First-principles data

formula  space group  functional  result
monoclinic AcBiO2Se  Cm  r2SCAN meta-GGA  maximum thickness-extensional electromechanical coupling coefficient k_t² 29.0 %; maximum longitudinal piezoelectric stress coefficient 3.20 C/m2; hydrostatic piezoelectric charge coefficient 82.5 pC/N
orthorhombic Ca3GaN3  Imm2  r2SCAN meta-GGA  maximum thickness-extensional electromechanical coupling coefficient k_t² 1.2 %; maximum longitudinal piezoelectric charge constant 6.8 pC/N; maximum longitudinal piezoelectric stress coefficient 0.42 C/m2; peak longitudinal piezo voltage constant g 57.5 mV m/N; hydrostatic piezoelectric charge coefficient 1.1 pC/N; maximum shear piezoelectric coefficient over all crystal orientations 14.2 pC/N